Relaxed structures from a DFT study of Ti at the coincidence interface of Rh(111) with bcc Ta(110)

They can include metastable forms and reference structures, such as a clean host or a free molecule. Learned potentials proposed many of the starting structures, and made any amorphous part.

A periodic cell (Rh83Ta40Ti), relaxed in r2SCAN with the first 22 atoms held:
124
Lattice="-4.0309 6.9817 0 -6.7181 -6.9817 0 -1.6862 0.5122 24.852" pbc="T T T"
Ta -6.962 -2.056 20.617
Ta -7.423 0.761 20.642
Ta -2.049 0.761 20.642
Ta -5.618 4.926 20.617
Ta -9.33 -3.496 20.652
Ta -9.821 -0.754 20.651
Ta -4.446 -0.754 20.651
Ta -10.343 2.073 20.652
Ta -4.969 2.073 20.652
Ta -7.986 3.486 20.652
Rh -5.959 -2.443 22.842
Rh -4.616 4.539 22.842
Rh -7.479 -4.71 22.873
Rh -8.701 -2.368 22.888
Rh -7.414 -0.171 22.936
Rh -8.74 2.199 22.877
Rh -3.366 2.199 22.877
Rh -6.136 2.272 22.873
Rh -7.358 4.614 22.888
Rh -6.07 6.811 22.936
Rh -10.134 -0.016 22.974
Rh -4.759 -0.016 22.974
Rh -7.066 -6.051 0.291
Rh -8.38 -3.723 0.292
Rh -5.705 -3.697 0.268
Rh -9.743 -1.394 0.295
Rh -7.087 -1.363 0.31
Rh -4.368 -1.393 0.294
Rh -1.712 -1.362 0.309
Rh -5.724 0.929 0.293
Rh -8.426 0.978 0.311
Rh -3.05 0.979 0.314
Rh -7.037 3.257 0.294
Rh -4.361 3.284 0.269
Rh -7.056 -4.483 2.473
Rh -8.408 -2.158 2.482
Rh -5.723 -2.158 2.483
Rh -3.032 -2.159 2.478
Rh -9.754 0.17 2.481
Rh -7.069 0.176 2.482
Rh -4.381 0.17 2.48
Rh -1.694 0.175 2.481
Rh -8.404 2.508 2.479
Rh -5.711 2.499 2.476
Rh -3.029 2.509 2.479
Rh -4.378 4.826 2.481
Rh -5.721 -5.261 4.665
Rh -7.065 -2.934 4.669
Rh -4.378 -2.934 4.659
Rh -8.409 -0.605 4.673
Rh -5.721 -0.603 4.665
Rh -3.028 -0.605 4.668
Rh -7.062 1.721 4.667
Rh -4.375 1.723 4.669
Rh -1.687 1.721 4.666
Rh -5.718 4.047 4.671
Rh -3.033 4.048 4.672
Rh -4.377 6.376 4.673
Rh -8.398 -3.7 6.841
Rh -4.375 -1.401 6.831
Rh -7.081 3.275 6.841
Rh -7.065 -6.036 6.865
Rh -5.72 -3.723 6.857
Rh -9.745 -1.384 6.869
Rh -7.055 -1.385 6.862
Rh -8.404 0.946 6.866
Rh -5.719 0.948 6.854
Rh -3.029 0.943 6.858
Rh -4.375 3.26 6.861
Rh -5.716 5.589 6.867
Rh -7.093 -4.466 9.048
Rh -5.699 -2.194 9.03
Rh -7.037 0.15 9.035
Rh -1.669 0.143 9.05
Rh -4.386 0.165 9.033
Rh -4.359 4.789 9.039
Rh -8.406 -2.142 9.069
Rh -3.032 -2.139 9.053
Rh -9.757 0.184 9.059
Rh -8.421 2.493 9.079
Rh -5.735 2.504 9.062
Rh -3.03 2.483 9.074
Ti -4.503 1.787 11.108
Rh -5.685 -0.664 11.228
Rh -4.334 6.297 11.236
Rh -4.289 -2.959 11.329
Rh -7.073 -2.904 11.324
Rh -8.396 -0.519 11.262
Rh -3.051 -0.465 11.27
Rh -7.086 1.667 11.321
Rh -1.703 1.676 11.306
Rh -5.711 4.07 11.321
Rh -9.843 1.751 11.354
Rh -2.965 3.968 11.379
Ta -11.351 0.085 13.549
Ta -5.972 0.102 13.549
Ta -7.831 -4.148 13.559
Ta -5.459 -2.738 13.551
Ta -8.369 -1.423 13.564
Ta -3.003 -1.402 13.561
Ta -8.85 1.386 13.585
Ta -3.467 1.416 13.619
Ta -6.503 2.846 13.555
Ta -4.132 4.244 13.574
Ta -6.343 -4.865 15.943
Ta -9.329 -3.449 15.942
Ta -6.897 -2.077 15.928
Ta -9.855 -0.671 15.921
Ta -4.49 -0.674 15.919
Ta -7.423 0.725 15.934
Ta -2.064 0.732 15.918
Ta -5.002 2.124 15.95
Ta -7.989 3.52 15.93
Ta -5.567 4.909 15.928
Ta -7.821 -4.181 18.286
Ta -5.432 -2.777 18.262
Ta -8.382 -1.382 18.274
Ta -3.01 -1.379 18.276
Ta -11.327 0.016 18.286
Ta -5.948 0.012 18.29
Ta -8.906 1.415 18.283
Ta -3.533 1.423 18.282
Ta -6.478 2.801 18.281
Ta -4.091 4.212 18.266

A slab (Rh83Ta40Ti), relaxed in r2SCAN with the first 22 atoms held:
124
Lattice="-4.0309 6.9817 0 -6.7181 -6.9817 0 0 0 35.43" pbc="T T F"
Ta -6.312 -4.909 13.519
Ta -3.955 -3.496 13.519
Ta -6.962 -2.056 13.484
Ta -9.821 -0.754 13.518
Ta -4.446 -0.754 13.518
Ta -7.423 0.761 13.509
Ta -2.049 0.761 13.509
Ta -4.969 2.073 13.519
Ta -2.612 3.486 13.519
Ta -5.618 4.926 13.484
Rh -4.709 -4.783 15.744
Rh -7.479 -4.71 15.74
Rh -5.959 -2.443 15.709
Rh -3.366 2.199 15.744
Rh -6.136 2.272 15.74
Rh -4.616 4.539 15.709
Rh -8.701 -2.368 15.755
Rh -3.327 -2.368 15.755
Rh -7.414 -0.171 15.803
Rh -2.039 -0.171 15.803
Rh -10.134 -0.016 15.841
Rh -4.759 -0.016 15.841
Ta -7.836 -4.188 6.498
Ta -5.414 -2.789 6.496
Ta -8.37 -1.395 6.5
Ta -2.996 -1.395 6.5
Ta -5.954 0.002 6.497
Ta -0.58 0.002 6.497
Ta -8.911 1.397 6.503
Ta -3.536 1.396 6.503
Ta -6.492 2.794 6.498
Ta -4.07 4.192 6.496
Ta -6.354 -4.884 8.788
Ta -3.939 -3.489 8.778
Ta -6.896 -2.094 8.785
Ta -9.851 -0.695 8.786
Ta -4.477 -0.695 8.786
Ta -7.428 0.7 8.789
Ta -2.053 0.7 8.788
Ta -5.011 2.097 8.788
Ta -2.596 3.493 8.778
Ta -5.553 4.888 8.785
Ta -7.821 -4.192 11.137
Ta -5.429 -2.787 11.126
Ta -8.379 -1.393 11.137
Ta -3.004 -1.392 11.137
Ta -8.908 1.403 11.143
Ta -3.533 1.403 11.142
Ta -6.477 2.79 11.137
Ta -4.085 4.195 11.126
Ta -5.948 0 11.154
Ta -0.574 -0.001 11.154
Rh -6.078 -5.487 18.034
Rh -7.389 -3.18 17.99
Rh -4.692 -3.206 18.015
Rh -6.056 -0.874 18.021
Rh -8.773 -0.845 18.032
Rh -3.398 -0.845 18.033
Rh -7.41 1.446 18.021
Rh -2.035 1.448 18.013
Rh -4.737 1.494 18.034
Rh -6.046 3.801 17.99
Rh -3.348 3.775 18.013
Rh -4.712 6.106 18.019
Rh -6.057 -3.954 20.204
Rh -7.407 -1.641 20.206
Rh -4.717 -1.64 20.202
Rh -2.032 -1.637 20.209
Rh -8.756 0.693 20.211
Rh -6.064 0.692 20.213
Rh -3.375 0.695 20.204
Rh -0.693 0.691 20.203
Rh -7.398 3.022 20.198
Rh -4.712 3.029 20.201
Rh -2.024 3.02 20.201
Rh -3.375 5.341 20.203
Rh -7.404 -4.738 22.395
Rh -4.712 -4.735 22.401
Rh -8.751 -2.413 22.399
Rh -6.057 -2.411 22.398
Rh -3.371 -2.41 22.399
Rh -10.083 -0.077 22.381
Rh -7.405 -0.086 22.4
Rh -4.724 -0.078 22.382
Rh -2.029 -0.086 22.4
Rh -6.062 2.234 22.381
Rh -3.373 2.243 22.4
Rh -4.72 4.57 22.399
Rh -6.061 -5.513 24.608
Rh -7.404 -3.186 24.608
Rh -4.707 -3.18 24.602
Rh -8.752 -0.863 24.604
Rh -6.058 -0.853 24.607
Rh -3.366 -0.865 24.605
Rh -7.404 1.465 24.609
Rh -4.716 1.47 24.614
Rh -2.034 1.458 24.609
Rh -6.063 3.803 24.604
Rh -3.384 3.797 24.608
Rh -4.726 6.12 24.605
Rh -6.045 -3.942 26.776
Rh -7.406 -1.636 26.776
Rh -4.701 -1.64 26.779
Rh -3.356 0.649 26.783
Rh -8.764 0.671 26.779
Rh -6.059 0.694 26.779
Rh -0.696 0.675 26.785
Rh -7.398 3.034 26.78
Rh -2.038 3.016 26.778
Rh -4.74 3.059 26.78
Rh -3.395 5.352 26.782
Ti -2.031 -1.637 26.87
Rh -7.401 -4.72 28.917
Rh -4.723 -4.749 28.919
Rh -8.741 -2.419 28.923
Rh -6.065 -2.404 28.927
Rh -3.367 -2.407 28.945
Rh -10.102 -0.088 28.937
Rh -7.406 -0.08 28.918
Rh -4.705 -0.082 28.929
Rh -2.028 -0.094 28.948
Rh -3.372 2.244 28.914
Rh -6.057 2.255 28.927
Rh -4.725 4.579 28.947

A slab (Rh84Ta40Ti), relaxed in r2SCAN with the first 22 atoms held:
125
Lattice="-4.0309 6.9817 0 -6.7181 -6.9817 0 0 0 35.43" pbc="T T F"
Ta -6.312 -4.909 13.519
Ta -3.955 -3.496 13.519
Ta -6.962 -2.056 13.484
Ta -9.821 -0.754 13.518
Ta -4.446 -0.754 13.518
Ta -7.423 0.761 13.509
Ta -2.049 0.761 13.509
Ta -4.969 2.073 13.519
Ta -2.612 3.486 13.519
Ta -5.618 4.926 13.484
Rh -4.709 -4.783 15.744
Rh -7.479 -4.71 15.74
Rh -5.959 -2.443 15.709
Rh -3.366 2.199 15.744
Rh -6.136 2.272 15.74
Rh -4.616 4.539 15.709
Rh -8.701 -2.368 15.755
Rh -3.327 -2.368 15.755
Rh -7.414 -0.171 15.803
Rh -2.039 -0.171 15.803
Rh -10.134 -0.016 15.841
Rh -4.759 -0.016 15.841
Ti -5.001 2.091 4.589
Ta -8.372 -1.394 6.446
Ta -2.998 -1.396 6.443
Ta -7.823 -4.131 6.465
Ta -5.409 -2.832 6.454
Ta -5.942 0.001 6.463
Ta -0.586 0.043 6.455
Ta -8.924 1.341 6.472
Ta -6.544 2.806 6.547
Ta -4.084 4.194 6.462
Ta -3.481 1.382 6.559
Ta -6.356 -4.885 8.78
Ta -3.944 -3.494 8.793
Ta -6.891 -2.094 8.763
Ta -9.859 -0.695 8.764
Ta -4.481 -0.71 8.784
Ta -7.432 0.682 8.792
Ta -2.05 0.703 8.805
Ta -5.012 2.097 8.845
Ta -2.592 3.51 8.782
Ta -5.551 4.9 8.782
Ta -7.818 -4.197 11.138
Ta -5.436 -2.783 11.124
Ta -8.379 -1.393 11.126
Ta -3.005 -1.393 11.142
Ta -8.911 1.409 11.143
Ta -6.478 2.787 11.147
Ta -4.086 4.197 11.13
Ta -5.948 -0.002 11.158
Ta -0.569 -0.003 11.152
Ta -3.534 1.407 11.154
Rh -6.08 -5.489 18.036
Rh -7.39 -3.182 17.991
Rh -4.693 -3.208 18.016
Rh -6.055 -0.877 18.02
Rh -8.773 -0.847 18.034
Rh -3.398 -0.848 18.034
Rh -7.41 1.446 18.016
Rh -2.035 1.446 18.016
Rh -4.736 1.492 18.036
Rh -6.046 3.8 17.99
Rh -3.349 3.774 18.015
Rh -4.712 6.105 18.02
Rh -6.058 -3.957 20.204
Rh -7.407 -1.64 20.207
Rh -4.719 -1.641 20.207
Rh -2.033 -1.64 20.207
Rh -8.753 0.692 20.208
Rh -6.066 0.688 20.208
Rh -3.379 0.692 20.208
Rh -0.692 0.688 20.208
Rh -7.399 3.018 20.203
Rh -4.714 3.024 20.204
Rh -2.024 3.019 20.203
Rh -3.376 5.341 20.207
Rh -7.405 -4.739 22.394
Rh -4.715 -4.741 22.398
Rh -8.749 -2.415 22.4
Rh -6.061 -2.415 22.398
Rh -3.374 -2.415 22.4
Rh -10.092 -0.086 22.398
Rh -7.404 -0.087 22.398
Rh -4.717 -0.086 22.398
Rh -2.03 -0.087 22.398
Rh -6.061 2.242 22.394
Rh -3.372 2.241 22.398
Rh -4.717 4.567 22.397
Rh -6.062 -5.517 24.603
Rh -7.406 -3.19 24.605
Rh -4.719 -3.189 24.605
Rh -8.75 -0.863 24.604
Rh -6.063 -0.862 24.605
Rh -3.375 -0.863 24.604
Rh -7.406 1.465 24.603
Rh -4.718 1.465 24.603
Rh -2.032 1.465 24.603
Rh -6.062 3.792 24.605
Rh -3.375 3.793 24.605
Rh -4.719 6.12 24.605
Rh -6.065 -3.967 26.782
Rh -7.409 -1.64 26.783
Rh -4.722 -1.639 26.782
Rh -2.034 -1.64 26.783
Rh -8.752 0.687 26.783
Rh -6.065 0.688 26.782
Rh -3.377 0.687 26.783
Rh -0.69 0.688 26.782
Rh -7.409 3.015 26.784
Rh -4.721 3.015 26.782
Rh -2.035 3.015 26.783
Rh -3.378 5.342 26.782
Rh -7.406 -4.741 28.934
Rh -4.718 -4.74 28.935
Rh -8.749 -2.413 28.935
Rh -6.062 -2.413 28.935
Rh -3.374 -2.413 28.935
Rh -10.092 -0.086 28.935
Rh -7.406 -0.086 28.935
Rh -4.718 -0.086 28.935
Rh -2.031 -0.086 28.935
Rh -6.062 2.241 28.934
Rh -3.375 2.242 28.935
Rh -4.718 4.569 28.935

A slab (Rh84Ta40Ti, net moment 5.2 μB), relaxed in r2SCAN with the first 22 atoms held:
125
Lattice="-4.0309 6.9817 0 -6.7181 -6.9817 0 0 0 35.43" pbc="T T F"
Ta -6.312 -4.909 13.519
Ta -3.955 -3.496 13.519
Ta -6.962 -2.056 13.484
Ta -9.821 -0.754 13.518
Ta -4.446 -0.754 13.518
Ta -7.423 0.761 13.509
Ta -2.049 0.761 13.509
Ta -4.969 2.073 13.519
Ta -2.612 3.486 13.519
Ta -5.618 4.926 13.484
Rh -4.709 -4.783 15.744
Rh -7.479 -4.71 15.74
Rh -5.959 -2.443 15.709
Rh -3.366 2.199 15.744
Rh -6.136 2.272 15.74
Rh -4.616 4.539 15.709
Rh -8.701 -2.368 15.755
Rh -3.327 -2.368 15.755
Rh -7.414 -0.171 15.803
Rh -2.039 -0.171 15.803
Rh -10.134 -0.016 15.841
Rh -4.759 -0.016 15.841
Ti -4.999 2.103 4.494
Ta -2.996 -1.396 6.448
Ta -7.827 -4.147 6.468
Ta -5.408 -2.824 6.463
Ta -8.37 -1.393 6.452
Ta -5.946 -0.004 6.452
Ta -0.585 0.038 6.464
Ta -8.92 1.358 6.476
Ta -6.534 2.807 6.544
Ta -4.077 4.202 6.452
Ta -3.493 1.383 6.554
Ta -6.355 -4.884 8.786
Ta -3.955 -3.484 8.806
Ta -6.895 -2.094 8.768
Ta -9.853 -0.695 8.768
Ta -4.479 -0.703 8.784
Ta -7.432 0.692 8.789
Ta -2.039 0.695 8.817
Ta -5.012 2.097 8.831
Ta -2.592 3.501 8.779
Ta -5.552 4.895 8.783
Ta -7.819 -4.195 11.138
Ta -5.434 -2.783 11.125
Ta -8.379 -1.393 11.128
Ta -3.005 -1.392 11.137
Ta -8.91 1.406 11.143
Ta -6.477 2.788 11.144
Ta -4.085 4.196 11.129
Ta -5.949 0 11.156
Ta -0.569 -0.003 11.152
Ta -3.534 1.406 11.151
Rh -6.078 -5.488 18.036
Rh -7.388 -3.18 17.99
Rh -4.691 -3.207 18.015
Rh -6.054 -0.876 18.02
Rh -8.771 -0.846 18.034
Rh -3.397 -0.846 18.034
Rh -7.408 1.447 18.016
Rh -2.034 1.448 18.016
Rh -4.734 1.494 18.036
Rh -6.044 3.801 17.99
Rh -3.347 3.775 18.015
Rh -4.711 6.106 18.02
Rh -6.055 -3.955 20.204
Rh -7.405 -1.638 20.207
Rh -4.717 -1.639 20.207
Rh -2.03 -1.638 20.207
Rh -8.751 0.694 20.208
Rh -6.064 0.69 20.208
Rh -3.376 0.694 20.208
Rh -0.689 0.69 20.208
Rh -7.396 3.02 20.202
Rh -4.712 3.027 20.204
Rh -2.022 3.021 20.203
Rh -3.373 5.343 20.207
Rh -7.401 -4.737 22.394
Rh -4.712 -4.738 22.398
Rh -8.745 -2.412 22.401
Rh -6.057 -2.412 22.398
Rh -3.371 -2.412 22.401
Rh -10.088 -0.084 22.398
Rh -7.401 -0.084 22.398
Rh -4.714 -0.084 22.398
Rh -2.026 -0.084 22.398
Rh -6.058 2.245 22.394
Rh -3.368 2.244 22.398
Rh -4.714 4.569 22.397
Rh -6.058 -5.513 24.603
Rh -7.402 -3.186 24.604
Rh -4.714 -3.185 24.605
Rh -8.745 -0.859 24.604
Rh -6.058 -0.858 24.604
Rh -3.371 -0.859 24.604
Rh -7.402 1.468 24.602
Rh -4.714 1.468 24.603
Rh -2.027 1.468 24.602
Rh -6.058 3.795 24.604
Rh -3.371 3.796 24.605
Rh -4.715 6.123 24.604
Rh -6.06 -3.963 26.783
Rh -7.404 -1.636 26.784
Rh -4.717 -1.636 26.783
Rh -2.029 -1.636 26.784
Rh -8.747 0.691 26.783
Rh -6.06 0.692 26.782
Rh -3.372 0.691 26.783
Rh -0.685 0.692 26.782
Rh -7.404 3.019 26.784
Rh -4.716 3.018 26.783
Rh -2.03 3.019 26.784
Rh -3.373 5.346 26.783
Rh -7.401 -4.737 28.936
Rh -4.713 -4.736 28.937
Rh -8.744 -2.409 28.937
Rh -6.057 -2.409 28.936
Rh -3.369 -2.409 28.937
Rh -10.087 -0.082 28.936
Rh -7.401 -0.082 28.936
Rh -4.713 -0.082 28.936
Rh -2.026 -0.082 28.936
Rh -6.057 2.245 28.936
Rh -3.37 2.246 28.937
Rh -4.713 4.573 28.936
